Within Tersoff (force field), the (1 1 0) surface plane of zinc-blende GaN (14.6 Å film) is found to have a surface energy per unit area of 2.04 J/m².

The (110) surface of Heusler Co2MnSi (space group Fm-3m) (7.8 Å film) was studied in DFT-LDA, where its surface energy per unit area equals 2.54 J/m².

The (112̄0) surface plane of MgZnTe₂ (space group P3m1, No. 156) (4.5 Å film) was studied in DFT (PBE), where its surface energy per unit area equals 0.20 J/m².

Within DFT (PBEsol), the (1 1 1) surface plane of fcc Sn (8.2 Å film) is found to have a surface energy per unit area of 0.41 J/m². Experiment gives Sn (phase not stated) a mean surface energy of 0.68 J/m² (at melting point).

Within DFT (PBE), the (112̄0) surface plane of wurtzite ZnTe (8.7 Å film) is found to have a surface energy per unit area of 0.20 J/m². Experiment gives ZnTe (F-43m) a surface energy of 0.56 J/m² ((110) face, fracture energy, fracture experiments).

Within rev-vdW-DF2, the (0 0 1) surface plane of Ta₂NbSi₆ (space group C222, No. 21) (19.8 Å film) (remark: doubtful: it includes the strain energy of another functional's geometry) is found to have a surface energy per unit area of 2.71 J/m².

The (10-11) surface of trigonal Te (space group P3121) (15.8 Å film) was studied in rSCAN (remark: doubtful: it includes the strain energy of another functional's geometry), where its surface energy per unit area equals 0.31 J/m².

The (1 0 1) surface plane of CsFe₂As₂ (space group I4/mmm, No. 139) (3.6 Å film) was studied in DFT (PBE) (remark: doubtful: it includes the strain energy of another functional's geometry), where its surface energy per unit area equals 0.72 J/m².

Within PBE+D3, the (1 1 0) surface plane of GeSiO₄ (space group C222₁, No. 20) (10.2 Å film) (remark: doubtful: it includes the strain energy of another functional's geometry) is found to have a surface energy per unit area of 1.02 J/m².

The (0 1 0) surface plane of TaWMo (space group Amm2, No. 38) (9.0 Å film) was studied in WC (remark: doubtful: it includes the strain energy of another functional's geometry), where its surface energy per unit area equals 3.32 J/m².

The (112̄0) surface plane of CaMn₂PAs (space group P3m1, No. 156) (7.5 Å film) was studied in r2SCAN meta-GGA (remark: doubtful: it includes the strain energy of another functional's geometry), where its surface energy per unit area equals 0.98 J/m².

Within r2SCAN+rVV10, the (001) surface of NiSb2 (space group Pnnm) (5.8 Å film) (remark: doubtful: it includes the strain energy of another functional's geometry) is found to have a surface energy per unit area of 1.14 J/m².